MgFeGaO₄ (Imma) by r2SCAN+U => largest local moment 4.03 μB, magnetisation μ_0M 0.00 T, E(lowest non-FM order) − E(FM) -10 meV per magnetic atom
LiY₂Si₂ (P4/mbm), (100) surface by r2SCAN => surface energy γ 1.28 J/m2
WSi (P4/nmm), compare: mixture by RPBE against the same mixture relaxed again => RPBE formation energy with respect to the mixture of competing phases -1 meV/atom
arsenopyrite-type RhSb₂, (111̄) surface by r2SCAN => WF 4.52 eV
PbS₃ (Aea2) by r2SCAN+rVV10 => magnetic moment 0.00 Bohr magnetons per atom
CaSc4O6 (Cmcm) by r2SCAN => bulk modulus B_0 162 GPa
Ga₄TeSe₃ (P6₃mc) by r2SCAN+rVV10 => minimum swap energy ΔE_swap over pairs of unlike atoms 2.46 eV
Co₂Ni₄Cu (R3̄m) by r2SCAN => computed E_g 0.00 eV
Pb₁₆PdZr₁₂Ti₃O₄₈ (P1) by r2SCAN => V/N 14.1 Å3/atom
NdZnSbO (P4/nmm) by r2SCAN (remark: 4f moments left out) => magnetic moment 0.00 Bohr magnetons per atom
La₂MgRu₂ (P4/mbm), (210) surface by r2SCAN (remark: perhaps lowered by a distortion) => surface energy γ 0.75 J/m2
BaCa15Bi32O64 (C2/m), no spin by r2SCAN+rVV10 => ρ_calc 7.33 g cm⁻³, crystal binding energy relative to isolated atoms 4.56 eV/atom
W3B2 (P4/mbm) by LDA => ΔH_f -0.31 eV/atom
Ti3GeO8 (P2/m), (100) surface by r2SCAN => surface energy γ 0.94 J/m2
BiZrO₄ (P1̄) by an optimally tuned hybrid with spin-orbit coupling => computed E_g 2.59 eV
Ba₃Ag₄Bi₄ (Immm), neutral Ba vacancy (V_Ba) by r2SCAN => change in total cell magnetization due to one vacancy 0.00 μB
OsSbSe (P21/c) by HSE06 with spin-orbit coupling where it matters, averaged at 300 K, over all directions => HSE06 mean hole effective mass m_h* 1.13 m_0
Lu3PdAl3Ge2 (P-62m) by r2SCAN+rVV10 => Wulff shape elongation 1.22, flatness of the equilibrium crystal shape 1, largest {hkl} Wulff area fraction 44 %, weighted surface energy γ̄ (Wulff shape) 1.50 J/m2, energy of formation of a 5 nm nanocrystal -0.643 eV/atom, sphericity Ψ of the equilibrium particle shape 0.96
CsBiCdTe₃ (Cmcm), (100) surface, atoms: as cut by band alignment in G0W0 (on r2SCAN's bands) (remark: a learned potential puts a cut that couldn't be used 0.05 J/m² lower) => quasiparticle ionisation energy (IE) from G_0W_0 5.71 eV, electron affinity from one-shot GW 4.19 eV
Ba2Pd5Au12 (R-3m), temperature: 900 by PET-MAD, by classical dynamics => mean linear thermal expansion coefficient from 300 to 900 K by molecular dynamics with a universal interatomic potential 19.5 ×10⁻⁶ K⁻¹
Cd7ZnTe8 (F-43m), interstitial Mg by a hydrogen-like model (on r2SCAN+rVV10's band mass) (remark: a hydrogen-like estimate) => donor depth below E_c 0.01 eV, deepest defect level measured from the nearest band edge 0.06 eV
Bi₂OS₂ (P4/nmm) by r2SCAN => r2SCAN electronic dielectric constant 13.40
CuCdIn4 (P4/mcc) by r2SCAN+rVV10 => ρ_calc 8.09 g cm⁻³, decomposition energy ΔE_d (compound minus competing phases) 34 meV/atom, crystal binding energy relative to isolated atoms 2.68 eV/atom, electronic DOS g(E_F) 0.36 per eV per atom
AgUBr6 (C2) by r2SCAN+rVV10 => V/N 31.4 Å3/atom
YNiZn (P6̄2m), (0001) surface, spin-unpolarized by r2SCAN => surface energy γ 1.44 J/m2
Cs₂S₂O₆ (P6₃mc), (101̄0) surface by band alignment in G0W0 (on r2SCAN's bands) (remark: about 1.2 eV more on a face of like energy) => E_vac − E_VBM (G0W0, lowest-energy surface) 7.62 eV, E_vac − E_CBM (G0W0, most stable face) -1.12 eV
CaSb2Te4 (R3m) by r2SCAN => V/N 32.8 Å3/atom
ThCu₄Al₈ (I4/mmm), (100) surface by RPBE => H adsorption energy (RPBE) -0.47 eV
Rh₂CoSn (I4/mmm), (112) surface by RPBE (remark: relaxed again to a c axis 13% longer than its try's) => C adsorption energy (RPBE) 1.913 eV, RPBE adsorption energy of CH₃ 0.98 eV, E_ads(C) − E_ads(CH₃) (RPBE) 0.94 eV
bcc Ta by r2SCAN => weighted surface energy γ̄ (Wulff shape) 2.663 J/m2, largest {hkl} Wulff area fraction 55 %, flatness of the equilibrium crystal shape 1, Wulff shape elongation 1, sphericity Ψ of the equilibrium particle shape 0.97, energy of formation of a 5 nm nanocrystal 0.372 eV/atom [experiment: mean surface energy = 2.5 J/m² (solid-vapor, at the melting point)]
CaNd₅Mg₃ (P6₃/mcm), (303̄4) surface by r2SCAN => surface energy γ 0.88 J/m2
Zn₂OS (I4̄2d), start: r²SCAN by GW (G0W0@r2SCAN) => computed E_g 2.84 eV [experiment: ZnO0.5S0.5 (alloy): band gap = 2.6 eV (films by pulsed laser deposition and ALD)]